Simulation summary

SrZnTi2N4 in P4mm | r2SCAN meta-GGA | hole effective mass (harmonic mean over directions): 0.433 m_0
NbSnS3Se in P3m1 | PBEsol+DMFT | maximum dynamically screened moment of a d shell in the paramagnetic state: 0.211 μB | largest unscreened (instantaneous) d-shell local moment: 1.699 μB | quasiparticle mass enhancement factor m*/mb: 1.164
Li3MgO in Pm-3m, cubic | r2SCAN+rVV10 | calculated E_gap: 0.0 eV
GaAl3PAs3 in P3m1, trigonal | M06 | calculated smallest direct gap: 2.759 eV
C3H3BrN2S3 in P2_1/m, monoclinic | LC-ωPBE | calculated smallest direct gap: 7.335 eV
PtGa in Pm-3m, cubic | r2SCAN meta-GGA | density of states N(E) averaged over approximately EF ± 0.2 eV: 0.362 states/eV per atom | average vF: 8.665 10⁵ m/s
CeNi in Cmcm, orthorhombic | r2SCAN meta-GGA | density of states N(E) averaged over approximately EF ± 0.2 eV: 2.035 states/eV per atom | average vF: 1.659 10⁵ m/s
HfPtGe in Pnma, +1.5% biaxial strain in the (010) plane | vdW-DF3-opt1 | atomic volume: 17 Å^3/atom
Co2In in P6_3/mmc, hexagonal | PET-OMat-S (machine-learned potential) | G_VRH: 23.10 GPa | E_VRH: 65.48 GPa | C11: 180.8 GPa | C12: 160.1 GPa | C13: 54.23 GPa | C33: 288.2 GPa
TaNbTe4 in R3m | DFT-LDA | E_form: -0.4 eV/atom
Cs2NaZnF6 in Fm-3m, cubic, biaxial ε∥ = -1%, (111) plane | DFT-LDA | calculated E_gap: 0.0 eV
WCo3 in P-6m2, hexagonal | r2SCAN meta-GGA | density of states N(E) averaged over approximately EF ± 0.2 eV: 0.936 states/eV per atom | average vF: 3.112 10⁵ m/s | spin polarization near the Fermi level: -50.91 % | maximum site-projected spin moment: 1.967 μB
CdHfSi2O7 in C2 | MACE-MPA-0 (machine-learned potential) | G_VRH: 55.55 GPa | E_VRH: 147.6 GPa | νH: 0.328 | longitudinal sound velocity vl (polycrystalline): 6.288 km/s | shear sound speed (polycrystalline): 3.179 km/s | Debye temperature ΘD from the average sound velocity: 455.9 K
OsFeP2 in P2_1/m, monoclinic | PBEsol+DMFT | maximum dynamically screened moment of a d shell in the paramagnetic state: 0.219 μB | largest unscreened (instantaneous) d-shell local moment: 1.622 μB | quasiparticle mass enhancement factor m*/mb: 1.229
Au3Sn in I4/mmm | MACE-MPA-0 (machine-learned potential) | minimum optical phonon frequency ω_min at the Γ point (imaginary modes negative): 54.72 cm-1
Al5As2Sb3 in R3m, rhombohedral | PET-MAD-S 1.6 (machine-learned potential) (remark: without LO-TO splitting) | highest Γ-point phonon frequency: 360 cm-1